r2SCAN on HSE06 geometries predicts that the Mo_In–Ga_In center in bixbyite In2O3 (charge +1, spin 1, on the In site with 6 O at a mean 2.18 Å and the In site with 6 O at a mean 2.19 Å, about C1 symmetry, nucleus: In with 6 O at 2.13 to 2.26 Å, 3.38 Å from the atom with the most spin) has an e²Qq/h of ¹¹⁵In of 122 MHz and a spin density integrated over the atom's Voronoi cell of 0.011 electrons.